First-principles data

crystal  symmetry  case  measured  theory  remark  result
Si$_2$Te$_2$I  P-1  atomically thin sheet, 1 monolayer  -  mTASK  -  ionization energy 5.02 eV
beta-cristobalite SiO$_2$  I-42d  vanadium substituting for silicon, 1 out of 16  undoped SiO2 (phase not stated): band gap = 8.8 eV  DD-r2SCANH  -  calculated widest gap near the Fermi level 7.464 eV; calculated gap between filled and empty levels 7.464 eV; net spin moment of the cell 1 μB; largest spin moment on one atom 0.828 μB
PdFr$_2$Se$_2$  Immm  arsenic substituting for selenium (AsSe), 1 out of 14  -  r²SCAN  -  substitution energy 1.51 eV
Ti5In2N3  R-3m  Tl substituting for In, 1 in 8  -  GGA-PBEsol  -  density of states within about 0.4 eV of the Fermi level 0.524 states/eV per atom
SrLaAgSTe2  Cmcm  -  -  GGA-PBEsol  -  hole mass (harmonic mean over directions) 0.527 m_e; shear modulus (Hill average) 26.54 GPa; Young's modulus (Hill average) 66.96 GPa; Poisson's ratio (Hill average) 0.262; longitudinal speed of sound in a polycrystal 3.673 km/s
SnBa$_3$N  Pm-3m  gallium substituting for tin (GaSn), 1 out of 8  -  GGA-PBEsol  -  density of states within about 0.4 eV of the Fermi level 1.079 states/eV per atom
ordered In$_{0.25}$Al$_{0.75}$As  P1  -  -  r²SCAN  -  volume 24.1 Å³/atom
Al$_8$Rh$_2$Fe  -  (001)-oriented slab, slab thickness of about 11 Å, indexed in the ordered cell, Al atoms nearest the surface replaced with Si  -  GGA-PBEsol  -  mean distance to the nearest neighbour 2.476 Å; height between the outermost atoms 9.170 Å; distance from a replaced site to the nearest atom of the rest of the film 2.543 Å
(100)-oriented CdBeSe$_2$ surface  Pna2$_1$  slab thickness = 16.8 Å  -  SCAN  -  calculated smallest direct gap 2.349 eV
CrMo$_7$  R-3m  -  -  mBEEF  -  density of states within about 0.4 eV of the Fermi level 0.659 states/eV per atom
Cu$_6$Pd  R-3m  zinc substituting for copper (ZnCu) (site 3 of 3), 1 out of 24  -  rMS-RPBEl  -  density of states within about 0.4 eV of the Fermi level 0.304 states/eV per atom
(10-11)-oriented GeSb$_2$Se$_2$Te$_2$ surface  R-3m  slab thickness = 10.6 Å  -  r2SCAN+rVV10  -  electron affinity 4.43 eV
Ti2MoAu  Fm-3m  (110) surface, 4.5 Å film  -  HISS  -  calculated band gap 0.00 eV
ordered Zr$_{0.5}$Ti$_{0.5}$Zn$_2$  F-43m  indium substituting for zinc (InZn), 1 out of 16  -  LDA  -  density of states within about 0.4 eV of the Fermi level 0.913 states/eV per atom; spin polarisation near the Fermi level -7.96 %; net spin moment of the cell 5.755 μB; largest spin moment on one atom 0.899 μB
hexagonal La2O2S  P-3m1  (11-20) surface, 6.0 Å film  -  r²SCAN  -  calculated band gap 2.67 eV
Ga4P3As  P2221  neutral Ga vacancy (next to 1 As and 3 P), 32-atom cell  GaP0.75As0.25 (alloy, F-43m): band gap = 2.12 eV (300 K, indirect, single-crystal epitaxial film, optical measurement)  r²SCAN  -  calculated widest gap near the Fermi level 1.403 eV; calculated gap between filled and empty levels 0.000 eV
GaAuSr$_4$  P4/mmm  -  -  GGA-PBEsol  -  lattice constant a 3.848 Å; lattice constant c 14.25 Å; density 4.856 g/cm³; mean distance to the nearest neighbour 3.279 Å; shortest distance between two atoms 3.255 Å
DyNi2P2  I4/mmm  -  -  HISS  -  density of states within about 0.4 eV of the Fermi level 0.220 states/eV per atom; spin polarisation near the Fermi level 1.77 %; largest spin moment on one atom 5.030 μB
RhSn2  I4/mcm  Ge substituting for Sn, 1 in 16  -  r2SCAN+rVV10  -  substitution energy 0.41 eV
ZrHf$_5$N$_5$  C2/m  neutral hafnium vacancy defect (VHf) (site 3 of 3), 33-atom simulation cell  -  HSEsol  -  density of states within about 0.4 eV of the Fermi level 0.290 states/eV per atom
(001)-oriented Cr$_3$V surface  Cmcm  slab thickness = 8.1 Å  -  GGA-PBEsol  -  work function 4.87 eV
Ru$_2$YLaSi$_2$  P4mm  -  -  vdW-DF-cx  -  density of states within about 0.4 eV of the Fermi level 0.650 states/eV per atom
Ru2PtGa3  Cmmm  (100) surface, 8.4 Å film  -  r²SCAN  -  surface energy 1.79 J/m2
(100)-oriented Al$_9$Nb$_2$Ta surface  C2/m  slab thickness = 12.8 Å  -  LDA  doubtful: it includes the strain energy of another functional's geometry  surface energy 2.58 J/m2